Simulation summary

PET-OMat-S (machine-learned potential) gives PbZn₄Se₅ [I4/mmm] an enthalpy of formation of -0.35 eV atom⁻¹.

SevenNet-l3i5 (machine-learned potential) gives CrCo₁₂Sn₃ [P4/mmm] (remark: without LO-TO splitting) a highest-frequency Γ mode without LO–TO splitting of 246 cm⁻¹.

r2SCAN meta-GGA gives Ti₂Ag₃ [Cmcm] an enthalpy of formation of 0.02 eV atom⁻¹.

DFT (PBEsol) gives Ba₂ZnSeO₆ [Fm3̄m] a lowest optical-branch frequency at the BZ center (negative for an imaginary mode) of 132.1 cm⁻¹.

r2SCAN meta-GGA gives CoIrAg₁₄ [Cmmm] an average DOS within approximately ±0.4 eV of the Fermi level of 0.326 states/eV per atom, a spin polarization around the Fermi energy of -2.76 % and a maximum spin magnetic moment on a single atom of 1.983 Bohr magnetons.

TM gives NbWS₅ [P2₁/m] (using the NbWSe₅ cell parameters) an average DOS within approximately ±0.4 eV of the Fermi level of 0.178 states/eV per atom.

PBEsol+SOC predicts that full-Heusler MnCo₂Al (under biaxial strain of +1.5% in the (001) plane, other dimensions fixed) has an average DOS within approximately ±0.2 eV of the Fermi level of 0.572 states/eV per atom, a maximum spin magnetic moment on a single atom of 2.652 Bohr magnetons and a maximum absolute m_orb over all atomic sites of 0.015 Bohr magnetons.

HSE06 hybrid DFT gives Fe₇Co [I4/mmm] (remark: doubtful: it includes the strain energy of another functional's geometry) an enthalpy of formation of -0.02 eV atom⁻¹.